We ran r2SCAN+rVV10 on R-3m MgCN2(01-12) on P63/mmc MoSe2(0001) and found that its work of separation W_sep is 0.337 J m-2, its smallest cross-interface atomic separation is 3.25 Å and its interface dipole potential step ΔV is -0.0170 eV.

We ran r2SCAN+rVV10 with HSE06 band edges on orthorhombic Ca₂Ge(001) covered by monoclinic Te₂O₅(100) and found that its valence band offset ΔEv (positive if lower in the substrate) is -2.98 eV and its conduction band offset ΔEc (positive if lower in the substrate) is -0.345 eV.

We ran r²SCAN on a Pt₃Hf/HfO₂ gate stack (remark: a learned potential made the glass) and found that its work function of the separated electrode is 4.39 eV and its unrelaxed work of adhesion is 2.33 J m-2.

When cubic GaAs(110) covered by α-Li₃N(10-10) is calculated with r2SCAN+rVV10 with HSE06 band edges, the valence band offset ΔEv (positive if lower in the substrate) is -0.161 eV and the conduction band offset ΔEc (positive if lower in the substrate) is 0.540 eV.

When Pt(001) on HfSiO4(100) (zircon structure) is calculated with r2SCAN+rVV10, the interface distance d_int is 1.80 Å.

We ran r2SCAN+rVV10 with HSE06 band edges on P63/mmc Sr(10-11) on I4/m Ba2CaWO6(001) (remark: this method failed a lab check: a barrier's change between two metals on one substrate) and found that its ΦBn is 0.0445 eV and its ΦBp is 4.20 eV.

When the interface of InGaAs (In fraction 0.0625) with AlAsSb (Sb fraction 0.25) on a (110) AlAs₀.₉₃₇₅P₀.₀₆₂₅ substrate is calculated with HSE06 + spin-orbit coupling, the conduction band offset ΔEc (positive if lower in the first layer) is -0.0242 eV, the valence band offset ΔEv (positive if lower in the second layer) is 0.0920 eV, the theoretical band gap Eg of the first layer is 1.20 eV and the theoretical band gap Eg of the second layer is 1.27 eV.

When a FeHf/Al₂O₃ gate stack is calculated with r²SCAN (remark: a learned potential made the glass), the work function of the separated electrode is 3.48 eV and the unrelaxed work of adhesion is 3.16 J m-2.